Simulation summary

## Hf3In4 (P4/mbm), Y substituting for Hf (10-fold site), 1 in 12
DFT (r2SCAN) results
density of states within about 0.4 eV of the Fermi level: 0.599 states/eV per atom

## LiUN2 (I41/amd, no. 141), boron substituting for nitrogen, 1 in 16
DFT (r2SCAN) results
density of states within about 0.4 eV of the Fermi level: 0.422 states/eV per atom
spin polarisation near the Fermi level: 67.07 %
net spin moment of the cell: 6 μB
largest spin moment on one atom: 1.065 μB

## Nb4W2C5 (C2), N substituting for C (site 4 of 5), 1 in 15
r2SCAN+rVV10+SOC results
density of states within about 0.4 eV of the Fermi level: 0.400 states/eV per atom

## Ag4Zn8Ga (Pmm2), Cd substituting for Ag (site 3 of 4), 12.5% Cd
DFT-PBEsol results
density of states within about 0.4 eV of the Fermi level: 0.267 states/eV per atom